Simulation summary

rhombohedral Cd2Hg2Se3Te [R3m] by PBEsol → calculated energy gap between occupied and unoccupied states 0.000 eV
orthorhombic iron(IV) chloride (FeCl4) [Cmmm], V_{Cl}[0] defect (2-fold site), supercell of 40 atoms by HSE06 → calculated energy gap between occupied and unoccupied states 0.131 eV, total spin magnetic moment of the cell 1 μ_B, maximum local spin moment 3.966 μ_B
triclinic Ga5Al2As4Sb3 [P1] by LDA → calculated energy gap between occupied and unoccupied states 0.000 eV
monoclinic CsTaP2O8 [C2/m], Ge_{P} defect, on 1 of 6 sublattice sites by DD-RSH-CAM → calculated energy gap between occupied and unoccupied states 6.125 eV, total spin magnetic moment of the cell 1 μ_B, maximum local spin moment 0.833 μ_B
ullmannite-type IrSbS, F_{S} defect, on 1 of 8 sublattice sites by DSH → calculated energy gap between occupied and unoccupied states 0.000 eV
BaB2SnO6 [R-3], V substituting for Sn, 1 in 4 by HSE06 → calculated energy gap between occupied and unoccupied states 3.109 eV, total spin magnetic moment of the cell 1 μ_B, maximum local spin moment 0.988 μ_B
Ge2As2Te5 [P-3m1], Lu substituting for Te (next to 3 As), 20% Lu by r²SCAN+rVV10 → calculated energy gap between occupied and unoccupied states 0.000 eV
monoclinic In2Al5P3Sb4 [Cm] by OFR2 → calculated energy gap between occupied and unoccupied states 0.029 eV
monoclinic GeSb2Se2Te2 [Cm], I_{Te} defect (next to 3 Sb), on 1 of 12 sublattice sites by rMS-RPBEl → calculated energy gap between occupied and unoccupied states 0.000 eV
rhombohedral Ga2Al3N5 [R3m], V_{N}[0] defect (site 3 of 5), supercell of 40 atoms by DD-RSH-CAM → calculated energy gap between occupied and unoccupied states 0.000 eV
In2Al5As5Sb2 [Cm], Pb substituting for In (site 2 of 2), 1 in 6 by r²SCAN+rVV10 → calculated energy gap between occupied and unoccupied states 0.000 eV
rhombohedral Cs2K2HgAs2 [R-3m], Hg_{As}[0] defect, supercell of 28 atoms by HLE17 → calculated energy gap between occupied and unoccupied states 0.000 eV
SiGe [Pmm2], neutral Si vacancy (site 4 of 5), 64-atom cell by TM (remark: doubtful: a label or description may not fit the structure that was computed) → calculated energy gap between occupied and unoccupied states 0.000 eV
cubic barium silicide, Mn_{Si} defect, on 1 of 16 sublattice sites by HISS → calculated energy gap between occupied and unoccupied states 0.173 eV, maximum local spin moment 4.464 μ_B
monoclinic titanium trisulphide (TiS3) [P2_1/m], Rh_{S} defect (site 2 of 3), on 1 of 24 sublattice sites by r²SCAN+D3(BJ) → calculated energy gap between occupied and unoccupied states 0.018 eV
monoclinic CdHgSSe [Cm], Cd_{Hg}[0] defect (next to 3 S and 1 Se), supercell of 32 atoms by TM → calculated energy gap between occupied and unoccupied states 0.167 eV
trigonal GaAlAsSb [P3m1] by LDA → calculated energy gap between occupied and unoccupied states 0.000 eV
tetragonal Hg8SeTe7 [P-42m], Ga_{Hg} defect (next to 1 Se and 3 Te), with 6.25% gallium by N12 → calculated energy gap between occupied and unoccupied states 0.000 eV
tetragonal Sc6GaN7 [I4/mmm], C_{N} defect (site 1 of 4), with 2.86% carbon by HSE06 → calculated energy gap between occupied and unoccupied states 0.000 eV
monoclinic Ga19Pb2N9P12 [Cm], middle dopant–dopant configuration by vdW-DF2 → calculated energy gap between occupied and unoccupied states 0.000 eV
orthorhombic silver(I) tricyanomethanide (AgC4N3) [Ima2], Pb_{Ag} defect, on 1 of 4 sublattice sites by LC-ωPBE → calculated energy gap between occupied and unoccupied states 6.056 eV, total spin magnetic moment of the cell 1 μ_B, maximum local spin moment 0.233 μ_B
K4BeP2 [R-3m], Ge substituting for P, 1 in 14 by HSE06 → calculated energy gap between occupied and unoccupied states 0.817 eV, total spin magnetic moment of the cell 1 μ_B, maximum local spin moment 0.249 μ_B
orthorhombic GaAl5P3Sb3 [Pmm2], P_{Al}[0] defect (next to 4 P), supercell of 24 atoms by r2SCAN → calculated energy gap between occupied and unoccupied states 0.099 eV
trigonal caesium tellurite (Cs2TeO3) [P3], Bi_{Te} defect, on 1 of 6 sublattice sites by DD-r²SCANH → calculated energy gap between occupied and unoccupied states 3.407 eV, total spin magnetic moment of the cell 1 μ_B, maximum local spin moment 0.267 μ_B
trigonal BaOsTeO6 [P312] by HSE06 → calculated energy gap between occupied and unoccupied states 1.449 eV, maximum local spin moment 1.581 μ_B
monoclinic In2Ga2NSb3 [C2], S_{N} defect, on 1 of 4 sublattice sites by LDA → calculated energy gap between occupied and unoccupied states 0.000 eV
AlB3P3As [Pm], neutral As vacancy, 32-atom cell by PBEsol (remark: doubtful: the moment doesn't fit the electron count, so bands are partly filled on this k-mesh) → calculated energy gap between occupied and unoccupied states 0.000 eV
monoclinic HfPt3S2Se6 [Cm], Hf_{i}[0] defect, supercell of 24 atoms by HSE06+D3(BJ) → calculated energy gap between occupied and unoccupied states 0.190 eV
trigonal ZrSn2S2Se4 [P3m1], Bi_{Sn} defect (next to 3 S and 3 Se), on 1 of 8 sublattice sites by LDA → calculated energy gap between occupied and unoccupied states 0.000 eV
monoclinic InGaAlP3 [Pm], Sb_{Ga} defect (site 1 of 2), on 1 of 4 sublattice sites by PBEsol → calculated energy gap between occupied and unoccupied states 0.000 eV
Cu2ZnSnS4 [Pmn21] by HSE06 → calculated energy gap between occupied and unoccupied states 1.264 eV
tetragonal Ba2Zn2AsSbF2 [P4mm] by mBEEF → calculated energy gap between occupied and unoccupied states 0.000 eV